Calculated properties

TaSiC₂ [Pm], under uniaxial strain of -0.75% in the [001] direction / rev-vdW-DF2 / DOS within ~0.4 eV of EF: 0.340 states/eV per atom
RuCo₂NiSi₈ [Cm], +6.75% shear, axes [001] and [010] / DFT-r2SCAN / DOS within ~0.4 eV of EF: 0.324 states/eV per atom / shear stress component: 4.735 GPa
InBN₂ [R3] / DFT-PBE / DOS within ~0.4 eV of EF: 0.059 states/eV per atom
Ta₃MoSe₈ [Immm], under 20 GPa pressure / DFT-PBEsol / DOS within ~0.4 eV of EF: 0.547 states/eV per atom
AuCu₅Sn₆ [C2/m], -1.5% (010) biaxial strain / BLYP / DOS within ~0.4 eV of EF: 0.380 states/eV per atom
Pb₃ZrNb₂O₉ [Cmmm], +1.6% (001) biaxial strain / DFT-r2SCAN / DOS within ~0.4 eV of EF: 0.319 states/eV per atom / strain-induced change in total energy: 7.987 meV atom⁻¹ / average in-plane normal stress (+ tensile, − compressive): 5.496 GPa
NbWO₅ [Pmc2₁] / DFT-r2SCAN / DOS within ~0.4 eV of EF: 0.283 states/eV per atom
Fe₆PtPd₅ [P4/mmm] / DFT-r2SCAN / DOS within ~0.4 eV of EF: 0.638 states/eV per atom / spin polarization ratio near the Fermi energy: -59.55 % / maximum spin magnetic moment on a single atom: 3.231 μB
tetragonal Mn₂Sb [P4/nmm] / DFT-r2SCAN / DOS within ~0.4 eV of EF: 0.593 states/eV per atom / maximum spin magnetic moment on a single atom: 3.801 μB; vs experiment: ordered moment = 2.1 μB (for Mn, site I, neutron diffraction)
Zr₄Bi₅P₃ [Pm] / revPBE / DOS within ~0.4 eV of EF: 0.488 states/eV per atom
MnFe2Ga [I4/mmm], +0.75% biaxial strain in the (001) plane / WC / DOS within ~0.4 eV of EF: 0.818 states/eV per atom / maximum spin magnetic moment on a single atom: 2.210 μB
MnFe₂Ni₉ [Cmmm] / DFT-r2SCAN / DOS within ~0.4 eV of EF: 0.536 states/eV per atom / spin polarization ratio near the Fermi energy: -45.94 % / maximum spin magnetic moment on a single atom: 3.607 μB
tetragonal Mo₅Si₃ [I4/mcm], +0.5% (001) biaxial strain / AM05 / DOS within ~0.4 eV of EF: 0.620 states/eV per atom / strain-induced change in total energy: 1.178 meV atom⁻¹ / average in-plane normal stress (+ tensile, − compressive): 2.658 GPa
Mo₃NbS₈ [Pmm2] / LAK / DOS within ~0.4 eV of EF: 0.222 states/eV per atom
Nb4AlC3 [P63/mmc] / DFT-PBE / DOS within ~0.4 eV of EF: 0.284 states/eV per atom
TiTaNbAl9 [Fmm2] / DFT-PBE / DOS within ~0.4 eV of EF: 0.275 states/eV per atom
Ni₂CuSn [P3m1], -4.5% biaxial strain parallel to (0001), zero out-of-plane strain / DFT-r2SCAN / DOS within ~0.4 eV of EF: 0.480 states/eV per atom / strain-induced change in total energy: 75.93 meV atom⁻¹ / average in-plane normal stress (+ tensile, − compressive): -23.51 GPa
HfWO₄ [Pc], +2.25% shear, axes [001] and [010] / BLYP (remark: doubtful: the average over energy may be far from the value at the Fermi level itself, and can even change the other way) / DOS within ~0.4 eV of EF: 0.356 states/eV per atom
Gd₂CoGa₄Al₄ [P4/mmm], +1.2% shear, axes [110] and [001] / DFT-PBE / DOS within ~0.4 eV of EF: 0.420 states/eV per atom / spin polarization ratio near the Fermi energy: -18.99 % / maximum spin magnetic moment on a single atom: 6.778 μB / strain-induced change in total energy: 0.464 meV atom⁻¹ / shear stress component: 0.680 GPa
HfNb5CN5 [P3m1] / DFT (LDA) / DOS within ~0.4 eV of EF: 0.393 states/eV per atom
Ta₂N₂PBr [Pc] / DFT-r2SCAN / DOS within ~0.4 eV of EF: 0.341 states/eV per atom
E-phase TiNiSi, +3% (001) biaxial strain / DFT-PBEsol / DOS within ~0.4 eV of EF: 0.605 states/eV per atom / strain-induced change in total energy: 22.34 meV atom⁻¹ / average in-plane normal stress (+ tensile, − compressive): 9.079 GPa
CdGeAs₂ [Amm2] / DFT-r2SCAN / DOS within ~0.4 eV of EF: 0.260 states/eV per atom
Ta₃CN₂ [C2/m], under uniaxial strain of -0.5% in the [100] direction / DFT-PBEsol / DOS within ~0.4 eV of EF: 0.372 states/eV per atom / strain-induced change in total energy: 0.355 meV atom⁻¹ / applied uniaxial stress (σ > 0 for tension): -1.941 GPa